First-principles data

Within r²SCAN, Al3Ni4Zr2 (Cmce) is found to have a ⟨q_Bader⟩(Zr) of 1.55 e, a ⟨q_Bader⟩(Ni) of -1.91 e and a ⟨q_Bader⟩(Al) of 1.51 e. Within r²SCAN, AgCu2YP2 (P-3m1) is found to have a CIE 1976 lightness of 72, an a* of 5, a CIELAB yellow-blue coordinate b* of 4 and a chroma C* of 6. Within r²SCAN, AgTeO3 (P2_1/c) is found to have a me* of 1.00 m_0. V5W2Mo (I4/mmm) was studied in r²SCAN, where its intraband plasma frequency equals 4.88 eV, its RMS Fermi velocity equals 3.48 ×10⁵ m/s, its ρ0 × λ equals 8.18 ×10⁻¹⁶ Ω m², its lowest plasma frequency ωp equals 4.40 eV, its plasma frequency along the direction where it is highest equals 5.11 eV and its ρ0λ along the best axis equals 7.39 ×10⁻¹⁶ Ω m². Within r²SCAN, CrAg2O5 (C2/c) is found to have a bulk modulus B0 of 62 GPa. Zr6NiAs2 (P-62m) was studied in r²SCAN, where its bulk modulus B0 equals 130 GPa. Within r²SCAN, In3MgLa5 (P6_3/mcm) is found to have a magnetic moment of 0.00 μ_B/atom. Within r²SCAN, Pt8Rh2V (C2/m) is found to have an atomic volume of 14.8 A^3/atom. Sr2MnPd4Ge3 (P-4m2) was studied in r²SCAN, where its max. atomic-sphere spin moment ms equals 4.10 μ_B. SnCuSm (P6_3mc) was studied in r²SCAN, where its bulk modulus B0 equals 81 GPa. Within r²SCAN, LaPd2Au4 (I4/mmm) is found to have an absolute value of eQV_zz/h at the palladium nucleus of 60.1 MHz and a highest NQR transition frequency for Pd of 18.0 MHz. Within r²SCAN, Ir2Y2Sr (I4/mmm) is found to have a N(EF) with SOC of 0.33 per eV per atom. InAuSe2 (P-42_1m) was studied in r²SCAN+rVV10, where its shear modulus equals 10.7 GPa, its Young modulus equals 28.9 GPa, its Poisson ratio equals 0.34, its crystal density equals 7.27 g/cm^3, its bulk modulus under hydrostatic loading equals 29.8 GPa and its universal anisotropy index (5G_V/GR + KV/KR − 6) equals 6.7. MnCu2Tl2Br6 (C2/m) was studied in r²SCAN+U+rVV10, where its magnetic moment equals 0.00 μ_B/atom. Within r²SCAN, Ga2AuSc3 (P4/mmm) is found to have an interband imaginary permittivity ε″ at 0.5 eV of 39, an interband imaginary permittivity ε″ at 0.75 eV of 44, an interband imaginary permittivity ε″ at 1 eV of 39, an interband imaginary permittivity ε″ at 1.25 eV of 32, an interband imaginary permittivity ε″ at 1.5 eV of 28 and an interband imaginary permittivity ε″ at 2 eV of 21. Within r²SCAN, RhCr (Pmma) (remark: metallic, and in good metals electrons carry most of the heat) is found to have a Pugh ratio (K/G) of 1.91, a longitudinal speed of sound of 5.61 km/s, a transverse speed of sound of 3.11 km/s, an average elastic wave velocity vm of 3.47 km/s, a ΘD of 433 K and a minimum lattice thermal conductivity of 1.2 W/m-K. CeGeI6 (C2/m) was studied in r²SCAN+rVV10, where its formation energy equals -0.88 eV atom⁻¹. Zn2PdBa (R3m) was studied in r²SCAN, where its Fermi-level density of states equals 0.59 per eV per atom. Within r²SCAN, PdMg11Ca (C2/m) is found to have a formation energy of -0.14 eV atom⁻¹. Sc2Ru5GeSi2 (P4/mbm) was studied in r²SCAN, where its Sc 3d partial density of states at the Fermi level per eV per Sc atom equals 0.30, its Ru 4d partial density of states at the Fermi level per eV per Ru atom equals 0.56, its Ge 4s partial density of states at the Fermi level per eV per Ge atom equals 0.010, its Ge 4p partial density of states at the Fermi level per eV per Ge atom equals 0.13 and its Si 3p partial density of states at the Fermi level per eV per Si atom equals 0.090. Within r²SCAN, Co6La12Sb (Im-3) is found to have a 5d orbital population per La atom (occupied states) of 2.3, a band center ε_5d − EF of occupied La states of -1.59 eV, a 4f orbital population per La atom (occupied states) of 0.2, a band center ε_4f − EF of occupied La states of -1.27 eV, a 3d orbital population per Co atom (occupied states) of 7.9 and a band center ε_3d − EF of occupied Co states of -1.72 eV. Within r²SCAN+rVV10 shifted to the HSE06 gap, UO2F2 (R-3m) is found to have a zero-frequency electronic refractive index of 1.68, a high-frequency relative permittivity of 2.84, a n at 589 nm of 1.70, a double refraction at long wavelengths of 0.303, a 589 nm birefringence of 0.310 and a constringence of 60. Within r²SCAN+rVV10, GaCs3Te4 (Imm2) is found to have an intraband plasma frequency of 2.28 eV, an RMS Fermi velocity of 4.66 ×10⁵ m/s, a ρ0 × λ of 69.6 ×10⁻¹⁶ Ω m², a lowest plasma frequency ωp of 0.32 eV, a plasma frequency along the direction where it is highest of 3.91 eV and a ρ0λ along the best axis of 26.3 ×10⁻¹⁶ Ω m². Within r²SCAN+U+rVV10, Fe2LiRbBr8 (C2/m) is found to have a separation of the two highest valence bands in the VBM spin channel of 0.04 eV.